DFT results

According to r2SCAN+rVV10, HfCp(NMe2)3 adsorbed on bare Ti(0001) (coverage 0.84 per nm², intact) (remark: the slab's magnetism is unchecked; the slab's magnetism is probably much exaggerated; at best metastable, as a reacted form is lower in r2SCAN+rVV10; some Bader basins are ill defined) has a Q_Bader(adsorbate), net of -2.17 e.